Relaxed structures from a DFT study of Ti on Pt's site at the 1/2⟨110⟩ edge dislocation in Pt (Fm-3m)

They can include metastable forms and reference structures, such as a clean host or a free molecule. Learned potentials proposed many of the starting structures, and made any amorphous part.

The defect in the dipole's cell (Pt743Ti), relaxed in PBEsol with the first 502 atoms held:
744
Lattice="43.3988 0 0 0.072 27.0599 2.4003 0 0 9.6012" pbc="T T T"
Pt 17.412 1.173 0.75
Pt 43.316 1.232 0.742
Pt 14.518 1.335 0.722
Pt 2.809 1.381 0.715
Pt 5.726 1.518 0.681
Pt 11.602 1.488 0.688
Pt 8.665 1.58 0.66
Pt 23.445 7.534 0.747
Pt 37.28 7.6 0.739
Pt 20.682 7.667 0.737
Pt 40.041 7.738 0.734
Pt 17.937 7.819 0.743
Pt 42.781 7.883 0.747
Pt 34.682 0.78 0.806
Pt 37.563 0.927 0.787
Pt 40.439 1.08 0.767
Pt 26.212 7.436 0.76
Pt 28.977 7.391 0.767
Pt 31.743 7.41 0.764
Pt 34.511 7.485 0.752
Pt 2.082 8.025 0.79
Pt 15.229 7.973 0.779
Pt 12.57 8.113 0.848
Pt 4.732 8.146 0.865
Pt 9.952 8.165 0.94
Pt 7.347 8.165 0.953
Pt 4.16 3.632 1.438
Pt 13.181 3.594 1.448
Pt 7.147 3.736 1.368
Pt 10.206 3.72 1.379
Pt 38.896 3.206 1.547
Pt 18.976 3.287 1.53
Pt 16.093 3.446 1.497
Pt 41.762 3.354 1.523
Pt 1.244 3.5 1.489
Pt 27.537 2.889 1.6
Pt 30.361 2.869 1.604
Pt 33.193 2.94 1.588
Pt 24.699 2.99 1.579
Pt 21.845 3.13 1.555
Pt 36.039 3.062 1.568
Pt 33.1 9.714 1.558
Pt 35.837 9.81 1.553
Pt 38.565 9.943 1.554
Pt 19.439 10.027 1.564
Pt 41.279 10.098 1.567
Pt 16.738 10.197 1.588
Pt 0.58 10.257 1.594
Pt 3.273 10.402 1.622
Pt 14.047 10.358 1.616
Pt 5.969 10.489 1.647
Pt 11.354 10.469 1.641
Pt 38.444 16.843 1.582
Pt 41.15 17.002 1.604
Pt 0.471 17.15 1.611
Pt 14.154 17.236 1.605
Pt 3.203 17.269 1.608
Pt 5.941 17.346 1.603
Pt 11.42 17.329 1.602
Pt 8.681 17.368 1.6
Pt 8.66 10.507 1.666
Pt 8.688 5.866 1.974
Pt 5.533 5.843 2.118
Pt 2.531 5.758 2.249
Pt 11.842 5.82 2.151
Pt 20.533 5.422 2.327
Pt 37.377 5.354 2.34
Pt 40.203 5.492 2.32
Pt 17.694 5.571 2.301
Pt 43.044 5.632 2.295
Pt 14.817 5.712 2.26
Pt 4.418 26.31 2.348
Pt 28.963 5.125 2.381
Pt 31.757 5.147 2.376
Pt 26.166 5.177 2.37
Pt 34.561 5.232 2.36
Pt 23.356 5.284 2.35
Pt 37.163 12.164 2.366
Pt 39.872 12.318 2.374
Pt 42.578 12.48 2.388
Pt 1.885 12.632 2.4
Pt 15.444 12.582 2.395
Pt 4.597 12.744 2.408
Pt 12.735 12.714 2.404
Pt 7.311 12.796 2.412
Pt 10.022 12.786 2.411
Pt 39.657 19.212 2.425
Pt 42.407 19.356 2.429
Pt 1.774 19.486 2.419
Pt 4.543 19.587 2.405
Pt 7.31 19.64 2.396
Pt 10.076 19.632 2.397
Pt 12.842 19.562 2.407
Pt 36.299 25.715 2.437
Pt 39.183 25.865 2.411
Pt 42.058 26.018 2.387
Pt 15.921 26.121 2.374
Pt 1.537 26.17 2.368
Pt 13.036 26.275 2.353
Pt 1.36 1.307 3.129
Pt 15.967 1.255 3.136
Pt 13.063 1.415 3.107
Pt 4.264 1.453 3.1
Pt 10.136 1.548 3.07
Pt 7.193 1.566 3.065
Pt 35.895 7.538 3.145
Pt 22.062 7.597 3.141
Pt 19.306 7.742 3.137
Pt 38.662 7.667 3.135
Pt 41.415 7.81 3.138
Pt 33.243 0.714 3.218
Pt 36.123 0.852 3.197
Pt 39.002 1.004 3.178
Pt 18.854 1.091 3.163
Pt 41.877 1.156 3.155
Pt 27.594 7.406 3.165
Pt 30.36 7.392 3.167
Pt 33.126 7.441 3.159
Pt 24.828 7.48 3.154
Pt 16.577 7.897 3.157
Pt 0.738 7.955 3.165
Pt 13.893 8.047 3.209
Pt 3.413 8.092 3.224
Pt 38.496 14.54 3.175
Pt 41.202 14.703 3.189
Pt 0.512 14.858 3.198
Pt 14.113 14.948 3.196
Pt 3.228 14.984 3.2
Pt 11.395 15.045 3.199
Pt 5.949 15.063 3.201
Pt 8.673 15.086 3.201
Pt 40.861 21.53 3.245
Pt 0.288 21.669 3.225
Pt 3.105 21.793 3.205
Pt 14.31 21.76 3.21
Pt 5.91 21.883 3.187
Pt 8.705 21.911 3.182
Pt 11.502 21.864 3.191
Pt 6.042 8.174 3.312
Pt 11.258 8.158 3.294
Pt 38.017 21.391 3.272
Pt 8.649 8.152 3.365
Pt 5.642 3.694 3.805
Pt 8.679 3.743 3.753
Pt 11.704 3.664 3.817
Pt 20.412 3.208 3.944
Pt 40.328 3.28 3.936
Pt 17.537 3.367 3.915
Pt 43.2 3.428 3.908
Pt 14.642 3.522 3.876
Pt 2.696 3.568 3.866
Pt 26.121 2.932 3.99
Pt 28.95 2.867 4.005
Pt 31.775 2.895 3.998
Pt 34.614 2.997 3.978
Pt 23.274 3.057 3.967
Pt 37.467 3.132 3.958
Pt 34.469 9.757 3.956
Pt 37.202 9.873 3.952
Pt 39.924 10.019 3.959
Pt 18.087 10.111 3.975
Pt 42.631 10.178 3.98
Pt 1.927 10.334 4.009
Pt 15.392 10.281 4.002
Pt 12.701 10.422 4.028
Pt 4.62 10.455 4.034
Pt 39.795 16.923 3.995
Pt 42.508 17.078 4.01
Pt 1.836 17.214 4.011
Pt 4.572 17.314 4.006
Pt 12.788 17.289 4.004
Pt 7.311 17.365 4.002
Pt 10.051 17.356 4.001
Pt 39.298 23.667 4.043
Pt 42.165 23.816 4.018
Pt 15.818 23.917 4.005
Pt 1.624 23.961 3.997
Pt 4.471 24.086 3.977
Pt 12.964 24.055 3.982
Pt 7.304 24.162 3.959
Pt 10.127 24.151 3.961
Pt 7.317 10.505 4.061
Pt 10.005 10.495 4.056
Pt 7.119 5.864 4.41
Pt 10.266 5.852 4.442
Pt 4.008 5.808 4.603
Pt 13.348 5.773 4.622
Pt 21.946 5.351 4.739
Pt 38.789 5.422 4.731
Pt 19.116 5.496 4.715
Pt 16.263 5.643 4.684
Pt 41.62 5.563 4.709
Pt 1.079 5.698 4.677
Pt 11.596 26.341 4.74
Pt 5.856 26.368 4.736
Pt 8.725 26.417 4.723
Pt 27.565 5.142 4.778
Pt 30.359 5.126 4.781
Pt 24.762 5.225 4.761
Pt 33.158 5.183 4.77
Pt 35.968 5.289 4.751
Pt 35.806 12.097 4.764
Pt 38.518 12.239 4.769
Pt 41.225 12.399 4.781
Pt 16.796 12.501 4.79
Pt 0.532 12.559 4.795
Pt 3.24 12.694 4.805
Pt 14.09 12.654 4.8
Pt 5.954 12.777 4.811
Pt 8.666 12.799 4.812
Pt 11.379 12.758 4.808
Pt 38.292 19.139 4.814
Pt 41.029 19.284 4.829
Pt 0.39 19.424 4.825
Pt 3.159 19.541 4.813
Pt 14.225 19.51 4.814
Pt 5.927 19.62 4.8
Pt 8.693 19.644 4.795
Pt 11.458 19.604 4.801
Pt 37.743 25.79 4.824
Pt 40.621 25.941 4.799
Pt 17.364 26.039 4.785
Pt 0.098 26.094 4.778
Pt 2.978 26.243 4.759
Pt 14.478 26.2 4.764
Pt 43.316 1.232 5.543
Pt 14.518 1.335 5.522
Pt 2.809 1.381 5.516
Pt 5.725 1.518 5.482
Pt 11.602 1.488 5.488
Pt 8.665 1.58 5.461
Pt 23.445 7.534 5.547
Pt 37.28 7.6 5.54
Pt 20.682 7.667 5.538
Pt 40.041 7.738 5.535
Pt 17.937 7.819 5.544
Pt 42.781 7.883 5.548
Pt 34.682 0.78 5.607
Pt 37.563 0.927 5.588
Pt 40.439 1.08 5.568
Pt 17.412 1.173 5.55
Pt 26.212 7.436 5.561
Pt 28.977 7.391 5.568
Pt 31.743 7.41 5.564
Pt 34.511 7.485 5.552
Pt 2.082 8.025 5.591
Pt 15.229 7.973 5.579
Pt 12.57 8.113 5.649
Pt 37.144 14.462 5.569
Pt 39.849 14.621 5.582
Pt 42.556 14.782 5.594
Pt 1.869 14.926 5.6
Pt 15.47 14.881 5.594
Pt 4.588 15.03 5.601
Pt 12.755 15.003 5.598
Pt 7.311 15.082 5.602
Pt 10.034 15.073 5.6
Pt 42.275 21.6 5.635
Pt 1.698 21.734 5.615
Pt 4.509 21.844 5.595
Pt 12.904 21.818 5.6
Pt 7.308 21.906 5.583
Pt 10.102 21.896 5.585
Pt 4.732 8.146 5.665
Pt 9.952 8.165 5.741
Pt 39.442 21.459 5.657
Pt 7.347 8.165 5.753
Pt 4.16 3.632 6.238
Pt 13.181 3.594 6.249
Pt 7.147 3.735 6.168
Pt 10.206 3.72 6.18
Pt 38.896 3.205 6.348
Pt 18.976 3.287 6.331
Pt 16.093 3.446 6.298
Pt 41.762 3.354 6.324
Pt 1.244 3.5 6.29
Pt 27.537 2.889 6.4
Pt 30.361 2.869 6.405
Pt 33.193 2.94 6.389
Pt 24.699 2.99 6.379
Pt 21.845 3.13 6.356
Pt 36.039 3.062 6.368
Pt 33.1 9.714 6.358
Pt 35.837 9.81 6.354
Pt 38.565 9.943 6.354
Pt 19.439 10.027 6.365
Pt 41.279 10.098 6.368
Pt 16.738 10.197 6.388
Pt 0.58 10.257 6.395
Pt 3.273 10.402 6.422
Pt 14.048 10.358 6.416
Pt 5.969 10.489 6.448
Pt 11.354 10.469 6.441
Pt 38.444 16.843 6.382
Pt 41.15 17.002 6.404
Pt 0.471 17.15 6.412
Pt 14.154 17.236 6.406
Pt 3.203 17.269 6.409
Pt 5.941 17.346 6.404
Pt 11.42 17.329 6.403
Pt 8.681 17.368 6.401
Pt 40.733 23.742 6.43
Pt 0.196 23.89 6.408
Pt 3.049 24.027 6.387
Pt 14.389 23.989 6.393
Pt 5.89 24.133 6.367
Pt 11.543 24.111 6.371
Pt 8.715 24.169 6.358
Pt 8.66 10.507 6.466
Pt 37.859 23.594 6.459
Pt 8.688 5.866 6.775
Pt 5.533 5.843 6.918
Pt 2.531 5.758 7.05
Pt 11.842 5.82 6.951
Pt 20.533 5.422 7.128
Pt 37.377 5.354 7.141
Pt 40.203 5.492 7.121
Pt 17.694 5.571 7.102
Pt 43.044 5.632 7.095
Pt 14.817 5.712 7.061
Pt 4.418 26.31 7.148
Pt 7.292 26.408 7.126
Pt 10.159 26.393 7.129
Pt 28.963 5.125 7.181
Pt 31.757 5.147 7.177
Pt 26.166 5.177 7.171
Pt 34.561 5.232 7.161
Pt 23.356 5.284 7.151
Pt 37.163 12.164 7.166
Pt 39.872 12.318 7.175
Pt 42.578 12.48 7.188
Pt 1.885 12.632 7.2
Pt 15.444 12.582 7.196
Pt 4.597 12.744 7.208
Pt 12.735 12.714 7.205
Pt 7.311 12.796 7.213
Pt 10.022 12.786 7.211
Pt 39.657 19.212 7.225
Pt 42.407 19.356 7.229
Pt 1.774 19.486 7.22
Pt 4.543 19.587 7.206
Pt 7.31 19.64 7.197
Pt 10.076 19.632 7.197
Pt 12.842 19.562 7.208
Pt 36.299 25.715 7.237
Pt 39.183 25.865 7.211
Pt 42.058 26.018 7.188
Pt 15.921 26.121 7.175
Pt 1.537 26.17 7.169
Pt 13.036 26.275 7.153
Pt 1.36 1.307 7.93
Pt 15.967 1.255 7.937
Pt 13.063 1.415 7.907
Pt 4.264 1.453 7.901
Pt 10.136 1.548 7.87
Pt 7.193 1.566 7.866
Pt 35.895 7.538 7.946
Pt 22.062 7.597 7.942
Pt 19.306 7.742 7.938
Pt 38.662 7.667 7.936
Pt 41.415 7.81 7.938
Pt 33.243 0.714 8.018
Pt 36.123 0.852 7.997
Pt 39.002 1.004 7.978
Pt 18.854 1.091 7.963
Pt 41.877 1.156 7.956
Pt 27.594 7.406 7.965
Pt 30.36 7.392 7.967
Pt 33.126 7.441 7.959
Pt 24.828 7.48 7.954
Pt 16.577 7.897 7.957
Pt 0.738 7.955 7.966
Pt 13.893 8.047 8.01
Pt 3.413 8.092 8.025
Pt 38.496 14.54 7.975
Pt 41.202 14.703 7.989
Pt 0.512 14.858 7.998
Pt 14.113 14.948 7.997
Pt 3.228 14.984 8.001
Pt 11.395 15.045 7.999
Pt 5.949 15.063 8.002
Pt 8.673 15.086 8.002
Pt 40.861 21.53 8.046
Pt 0.288 21.669 8.025
Pt 3.105 21.793 8.005
Pt 14.31 21.76 8.011
Pt 5.91 21.883 7.988
Pt 8.705 21.911 7.982
Pt 11.502 21.864 7.991
Pt 6.042 8.174 8.112
Pt 11.258 8.158 8.095
Pt 38.017 21.391 8.072
Pt 8.649 8.152 8.166
Pt 5.642 3.694 8.605
Pt 8.679 3.743 8.554
Pt 11.704 3.664 8.617
Pt 20.412 3.208 8.744
Pt 40.328 3.28 8.737
Pt 17.537 3.367 8.716
Pt 43.2 3.428 8.709
Pt 14.642 3.523 8.676
Pt 2.696 3.568 8.667
Pt 26.121 2.932 8.791
Pt 28.95 2.867 8.806
Pt 31.775 2.895 8.799
Pt 34.614 2.997 8.779
Pt 23.274 3.057 8.768
Pt 37.467 3.132 8.758
Pt 34.469 9.757 8.756
Pt 37.202 9.873 8.753
Pt 39.924 10.019 8.759
Pt 18.087 10.111 8.775
Pt 42.631 10.178 8.78
Pt 1.927 10.334 8.809
Pt 15.392 10.281 8.803
Pt 12.701 10.422 8.828
Pt 4.62 10.455 8.834
Pt 39.795 16.923 8.795
Pt 42.508 17.078 8.81
Pt 1.836 17.214 8.811
Pt 4.572 17.314 8.806
Pt 12.788 17.289 8.805
Pt 7.311 17.365 8.802
Pt 10.051 17.356 8.802
Pt 39.298 23.667 8.844
Pt 42.165 23.816 8.819
Pt 15.818 23.917 8.805
Pt 1.624 23.961 8.798
Pt 4.471 24.086 8.777
Pt 12.964 24.055 8.782
Pt 7.304 24.162 8.76
Pt 10.127 24.151 8.762
Pt 7.317 10.505 8.862
Pt 10.005 10.495 8.857
Pt 7.119 5.864 9.211
Pt 10.266 5.852 9.242
Pt 4.008 5.808 9.403
Pt 13.348 5.773 9.423
Pt 21.946 5.351 9.539
Pt 38.789 5.422 9.531
Pt 19.116 5.496 9.516
Pt 16.263 5.643 9.485
Pt 41.62 5.563 9.51
Pt 1.079 5.698 9.477
Pt 11.596 26.341 9.541
Pt 5.856 26.368 9.536
Pt 8.725 26.417 9.523
Pt 27.565 5.142 9.578
Pt 30.359 5.126 9.581
Pt 24.762 5.225 9.562
Pt 33.158 5.183 9.57
Pt 35.968 5.289 9.551
Pt 35.806 12.097 9.564
Pt 38.518 12.239 9.57
Pt 41.225 12.399 9.581
Pt 16.796 12.501 9.59
Pt 0.532 12.559 9.595
Pt 3.24 12.694 9.605
Pt 14.09 12.654 9.601
Pt 5.954 12.777 9.611
Pt 8.666 12.799 9.613
Pt 11.379 12.758 9.609
Pt 38.292 19.139 9.614
Pt 41.029 19.284 9.63
Pt 0.39 19.424 9.626
Pt 3.159 19.541 9.613
Pt 14.225 19.51 9.614
Pt 5.927 19.62 9.6
Pt 8.693 19.644 9.596
Pt 11.458 19.604 9.602
Pt 37.743 25.79 9.624
Pt 40.621 25.941 9.599
Pt 17.364 26.039 9.586
Pt 0.098 26.094 9.578
Pt 2.978 26.243 9.559
Pt 14.478 26.2 9.565
Pt 37.144 14.462 10.369
Pt 39.849 14.621 10.383
Pt 42.556 14.782 10.395
Pt 1.869 14.926 10.4
Pt 15.47 14.881 10.395
Pt 4.588 15.03 10.401
Pt 12.755 15.003 10.398
Pt 7.311 15.082 10.402
Pt 10.034 15.073 10.401
Pt 42.275 21.6 10.436
Pt 1.698 21.734 10.415
Pt 4.509 21.844 10.396
Pt 12.904 21.818 10.4
Pt 7.308 21.906 10.383
Pt 10.102 21.896 10.385
Pt 39.443 21.459 10.458
Pt 40.733 23.742 11.23
Pt 0.196 23.89 11.208
Pt 3.049 24.027 11.188
Pt 14.389 23.989 11.194
Pt 5.89 24.133 11.167
Pt 11.543 24.111 11.171
Pt 8.715 24.169 11.158
Pt 37.859 23.594 11.26
Pt 7.292 26.408 11.927
Pt 10.159 26.393 11.93
Pt 28.937 0.626 0.841
Pt 26.065 0.7 0.823
Pt 31.809 0.665 0.829
Pt 23.187 0.841 0.795
Pt 20.3 1.006 0.774
Pt 30.346 16.531 1.499
Pt 27.656 16.604 1.497
Pt 33.049 16.571 1.524
Pt 24.983 16.674 1.528
Pt 27.62 9.688 1.563
Pt 30.359 9.668 1.562
Pt 24.887 9.76 1.559
Pt 22.157 9.87 1.557
Pt 35.748 16.686 1.551
Pt 22.283 16.764 1.559
Pt 19.584 16.935 1.585
Pt 16.875 17.099 1.6
Ti 26.378 18.881 2.246
Pt 28.961 18.907 2.181
Pt 31.631 18.853 2.25
Pt 34.266 18.931 2.336
Pt 23.811 19.001 2.344
Pt 26.279 12.018 2.361
Pt 28.998 11.96 2.359
Pt 31.721 11.969 2.358
Pt 34.445 12.041 2.362
Pt 23.563 12.103 2.364
Pt 20.852 12.242 2.368
Pt 18.147 12.414 2.382
Pt 21.074 19.147 2.405
Pt 36.933 19.066 2.396
Pt 18.344 19.307 2.423
Pt 15.603 19.449 2.419
Pt 21.703 25.785 2.423
Pt 18.81 25.955 2.396
Pt 27.532 25.495 2.501
Pt 30.476 25.481 2.504
Pt 24.613 25.616 2.457
Pt 33.396 25.572 2.468
Pt 30.359 14.246 3.144
Pt 27.649 14.288 3.14
Pt 24.942 14.359 3.149
Pt 27.499 0.648 3.234
Pt 30.374 0.632 3.242
Pt 24.625 0.766 3.209
Pt 21.743 0.922 3.185
Pt 33.075 14.285 3.151
Pt 35.788 14.391 3.162
Pt 22.232 14.463 3.162
Pt 19.528 14.631 3.176
Pt 16.824 14.802 3.189
Pt 17.129 21.629 3.235
Pt 22.865 21.324 3.292
Pt 35.121 21.267 3.325
Pt 19.967 21.475 3.256
Pt 25.965 21.171 3.487
Pt 32.113 21.186 3.456
Pt 29.015 21.183 3.6
Pt 31.707 16.544 3.911
Pt 26.326 16.632 3.881
Pt 29.018 16.552 3.887
Pt 34.402 16.624 3.938
Pt 23.618 16.688 3.94
Pt 26.253 9.718 3.958
Pt 28.989 9.672 3.961
Pt 31.729 9.686 3.959
Pt 23.521 9.811 3.956
Pt 20.796 9.946 3.958
Pt 20.928 16.847 3.972
Pt 37.095 16.764 3.967
Pt 18.23 17.022 3.996
Pt 15.517 17.173 4.006
Pt 18.689 23.761 4.03
Pt 24.488 23.429 4.102
Pt 33.497 23.393 4.135
Pt 36.414 23.521 4.079
Pt 21.575 23.591 4.058
Pt 27.492 23.333 4.208
Pt 30.525 23.315 4.212
Pt 27.694 18.908 4.559
Pt 30.314 18.872 4.595
Pt 25.093 18.923 4.682
Pt 32.936 18.884 4.692
Pt 24.921 12.046 4.762
Pt 27.638 11.976 4.758
Pt 30.359 11.956 4.758
Pt 33.084 12 4.76
Pt 22.206 12.165 4.765
Pt 19.499 12.329 4.775
Pt 35.591 18.996 4.771
Pt 22.437 19.069 4.764
Pt 19.727 19.229 4.816
Pt 16.984 19.382 4.826
Pt 23.146 25.703 4.838
Pt 20.253 25.871 4.809
Pt 26.056 25.546 4.876
Pt 29.007 25.476 4.912
Pt 31.943 25.518 4.893
Pt 34.853 25.641 4.853
Pt 29.004 14.244 5.542
Pt 26.295 14.286 5.549
Pt 31.717 14.257 5.547
Pt 28.931 0.619 5.64
Pt 26.06 0.698 5.623
Pt 31.807 0.663 5.633
Pt 23.186 0.842 5.598
Pt 20.3 1.007 5.576
Pt 34.433 14.332 5.556
Pt 23.585 14.388 5.557
Pt 20.88 14.546 5.571
Pt 18.177 14.72 5.583
Pt 18.552 21.553 5.648
Pt 15.721 21.698 5.625
Pt 24.313 21.247 5.728
Pt 36.579 21.324 5.693
Pt 21.402 21.396 5.672
Pt 33.641 21.218 5.775
Pt 27.455 21.183 5.975
Pt 30.537 21.165 5.971
Pt 30.356 16.531 6.296
Pt 24.97 16.62 6.313
Pt 27.665 16.554 6.277
Pt 33.053 16.574 6.326
Pt 27.621 9.682 6.36
Pt 30.36 9.669 6.36
Pt 24.885 9.752 6.357
Pt 22.156 9.871 6.355
Pt 35.748 16.689 6.353
Pt 22.278 16.762 6.358
Pt 19.585 16.938 6.387
Pt 16.878 17.102 6.403
Pt 20.135 23.678 6.446
Pt 17.255 23.842 6.419
Pt 25.952 23.357 6.541
Pt 23.028 23.507 6.481
Pt 34.962 23.454 6.506
Pt 28.992 23.31 6.623
Pt 32.018 23.338 6.574
Pt 26.405 18.875 7.048
Pt 29.028 18.87 6.988
Pt 31.631 18.854 7.052
Pt 34.259 18.932 7.135
Pt 23.757 18.982 7.143
Pt 28.998 11.948 7.159
Pt 26.278 11.988 7.167
Pt 31.723 11.967 7.157
Pt 34.446 12.042 7.162
Pt 23.562 12.092 7.165
Pt 20.851 12.242 7.168
Pt 18.147 12.416 7.182
Pt 36.935 19.066 7.197
Pt 21.089 19.151 7.206
Pt 18.366 19.309 7.226
Pt 15.608 19.45 7.221
Pt 21.701 25.787 7.226
Pt 18.812 25.956 7.198
Pt 27.512 25.491 7.29
Pt 30.471 25.476 7.307
Pt 24.597 25.618 7.256
Pt 33.399 25.573 7.273
Pt 30.361 14.233 7.944
Pt 27.65 14.252 7.943
Pt 27.5 0.647 8.035
Pt 30.366 0.625 8.037
Pt 24.628 0.766 8.012
Pt 21.744 0.924 7.987
Pt 24.939 14.327 7.952
Pt 33.075 14.285 7.952
Pt 35.788 14.391 7.963
Pt 22.231 14.457 7.965
Pt 19.529 14.633 7.977
Pt 16.824 14.804 7.99
Pt 17.138 21.628 8.036
Pt 22.864 21.322 8.113
Pt 35.126 21.265 8.123
Pt 19.984 21.478 8.067
Pt 25.819 21.198 8.218
Pt 32.118 21.184 8.26
Pt 28.961 21.155 8.396
Pt 29.005 16.526 8.687
Pt 31.699 16.538 8.714
Pt 26.316 16.575 8.697
Pt 34.399 16.624 8.739
Pt 23.625 16.681 8.745
Pt 26.253 9.712 8.763
Pt 28.989 9.664 8.762
Pt 31.731 9.682 8.759
Pt 23.521 9.805 8.757
Pt 20.795 9.942 8.758
Pt 20.935 16.85 8.775
Pt 37.094 16.764 8.768
Pt 18.234 17.023 8.796
Pt 15.517 17.172 8.805
Pt 18.694 23.761 8.832
Pt 24.494 23.436 8.922
Pt 33.496 23.393 8.937
Pt 36.415 23.521 8.88
Pt 21.587 23.596 8.866
Pt 27.444 23.309 8.985
Pt 30.5 23.299 8.998
Pt 27.695 18.869 9.422
Pt 30.315 18.852 9.422
Pt 25.096 18.919 9.533
Pt 32.937 18.879 9.497
Pt 30.364 11.94 9.556
Pt 24.92 12.047 9.567
Pt 27.639 11.971 9.563
Pt 33.086 11.997 9.56
Pt 22.201 12.149 9.563
Pt 19.497 12.327 9.575
Pt 35.59 18.996 9.57
Pt 22.437 19.07 9.594
Pt 19.731 19.232 9.624
Pt 16.985 19.381 9.622
Pt 23.154 25.704 9.643
Pt 20.257 25.872 9.612
Pt 26.062 25.544 9.682
Pt 28.986 25.457 9.702
Pt 31.931 25.511 9.688
Pt 34.852 25.641 9.654
Pt 29.008 14.233 10.34
Pt 26.297 14.317 10.35
Pt 31.717 14.25 10.348
Pt 34.432 14.33 10.357
Pt 23.581 14.382 10.356
Pt 20.88 14.541 10.37
Pt 18.177 14.719 10.383
Pt 18.549 21.553 10.448
Pt 15.718 21.697 10.422
Pt 36.58 21.324 10.494
Pt 21.422 21.402 10.485
Pt 33.646 21.217 10.573
Pt 24.396 21.276 10.582
Pt 30.549 21.165 10.743
Pt 27.472 21.144 10.768
Pt 20.133 23.677 11.244
Pt 17.252 23.841 11.217
Pt 23.042 23.513 11.287
Pt 34.961 23.454 11.305
Pt 28.998 23.307 11.422
Pt 32.012 23.337 11.366
Pt 26.006 23.355 11.374
